DFT results

C on Si's site near the interface of SiO2 on 4H-SiC(1-100) (1.1 Å into the 4H-SiC from interface 1, at a site bonded to 3 C + 1 O) was studied in hybrid DFT (HSE06) (remark: one site in one model; one charge is only metastable; this method missed its lab check; includes rebonding), where its vertical transition level for charge +1 to 0 above the VBM of 4H-SiC equals 1.53 eV, its relaxation energy after the vertical transition from charge +1 to 0 equals 1.71 eV and its mass-weighted atomic displacement on charge capture or emission, ΔQ (+1/0) equals 3.3 amu^½ Å.